First-principles data

DFT-LDA run on MgAg2Te2 [P-3m1] finished: hole mass (harmonic mean over directions) = 0.440 m_e, shear modulus (Hill average) = 23.57 GPa, Young's modulus (Hill average) = 62.85 GPa, elastic constant C11 = 87.76 GPa, elastic constant C12 = 54.39 GPa
GGA-PBEsol run on Pb2Sn2Se2STe [Cm], +3% biaxial strain in the (001) plane finished: energy relative to the unstrained cell = 12.66 meV/atom, mean in-plane stress, positive in tension = 2.209 GPa
optB88-vdW+U run on Cu2InAlOSe3 [P1] finished: volume = 20 Å³/atom
GGA-PBEsol run on Al2ScSn [P4/mmm] finished: density of states within about 0.2 eV of the Fermi level = 0.520 states/eV per atom, Drude plasma energy (mean over directions) = 6.904 eV, Drude plasma energy (in the basal plane) = 6.656 eV, Drude plasma energy (along c) = 7.376 eV, resistivity times mean free path, ρλ (mean over directions) = 9.246 10⁻¹⁶ Ω m², resistivity times mean free path, ρλ (in the basal plane) = 10.11 10⁻¹⁶ Ω m²
r²SCAN run on RbNaZn2Bi2 [P-3m1] finished: formation energy = -0.3 eV/atom
PET-OMAD-S (machine-learned potential) run on HfPtCuIn [F-43m] finished: volume = 17 Å³/atom
GGA-PBEsol run on MgHgSe2 [I-42d] (remark: doubtful) finished: lattice thermal conductivity along the c axis at 300 K = 1.101 W/(m K)
MACE-MPA-0 (machine-learned potential) run on ScMn2Si2 [I4/mmm], on the lattice of DyMn2Si2 finished: lowest optical phonon at the zone centre (negative if imaginary) = 154.0 cm⁻¹